Simulation summary

| compound | space group | case | method | remark | result |
|---|---|---|---|---|---|
| cubic TiAl7 intermetallic | Fm-3m, cubic | - | PET-OMat-S (machine-learned potential) | - | bulk modulus B 92 GPa |
| orthorhombic ordered In0.75Al0.25P0.5Sb0.5 | Pmm2, orthorhombic | on the lattice of In3AlAs2Sb2 | HSE06 | - | computed bandgap 0.53 eV |
| monoclinic ordered AuGaTe1.5Se0.5 | C2, monoclinic | -2.4% biaxial strain in the (001) plane | SevenNet-l3i5 (machine-learned potential) | without LO-TO splitting | highest Γ-point phonon frequency 193 cm-1 |
| monoclinic ordered Ta0.5Nb0.5Pt | C2/m, monoclinic | - | LDA | - | computed bandgap 0.00 eV |
| hexagonal Ge2Bi2Te5 | P-3m1 | - | r²SCAN+rVV10 | - | minimum optical phonon frequency ω_min at the Γ point (imaginary modes negative) -50.24 cm-1 |
| Pt3VSe2Te6 | P3m1 | - | r²SCAN+rVV10 | - | crystal density 8.710 g/cm^3; mean nearest-neighbour distance 2.679 Å; a-axis lattice constant 3.767 Å; lattice parameter c 24.20 Å; average distance from the V site to its 6 nearest neighbors 2.737 Å |
| monoclinic Ba3LaO4 (barium lanthanum oxide) | C2/m, monoclinic | - | SevenNet-0 (machine-learned potential) | - | Voigt–Reuss–Hill shear modulus 27.68 GPa; E_VRH 72.85 GPa; ν_H 0.316; longitudinal acoustic velocity (polycrystalline average) 4.107 km s⁻¹; polycrystalline shear wave velocity 2.130 km s⁻¹; Debye temperature (elastic) 257.6 K |
| Zr2TiPt3GeSi2 | Imm2 | - | PBEsol | without LO-TO splitting | highest Γ-point phonon frequency 335 cm-1 |